Computed values

Compound	Symmetry	System	Functional	Result
Ca1 Pd5	P6/mmm	-	DFT (r2SCAN)	density 8.85 g/cc; decomposition energy (negative if stable) 8 meV atom⁻¹; cohesive energy per atom 4.14 eV per atom; Fermi-level density of states 0.89 per eV per atom
Ag32O	Pm-3m	no spin	DFT (r2SCAN)	density 10.17 g/cc; cohesive energy per atom 2.86 eV per atom; Fermi-level density of states 0.252 per eV per atom
As2 Cs2 Sn1	Ibam	-	r2SCAN+rVV10	density 4.52 g/cc; decomposition energy (negative if stable) -42 meV atom⁻¹; cohesive energy per atom 2.83 eV per atom
triclinic bismuth nickel oxide	-	-	r2SCAN+U	density 8.87 g/cc; decomposition energy (negative if stable) 26 meV atom⁻¹
Bi15 Lu1 O56 Zr16	R-3m	-	DFT (r2SCAN)	density 7.53 g/cc; decomposition energy (negative if stable) 67 meV atom⁻¹; cohesive energy per atom 5.91 eV per atom
Al1 Ge1 Te1	R-3m	-	r2SCAN+rVV10	density 4.47 g/cc; decomposition energy (negative if stable) -36 meV atom⁻¹; cohesive energy per atom 3.76 eV per atom
Ba7 Bi1 O36 Ti20	P1	-	r2SCAN+U	density 5.61 g/cc; decomposition energy (negative if stable) 132 meV atom⁻¹
Cd1 Li2 O4 Ti1	P4122	-	DFT (r2SCAN)	density 4.93 g/cc; decomposition energy (negative if stable) 66 meV atom⁻¹; cohesive energy per atom 4.94 eV per atom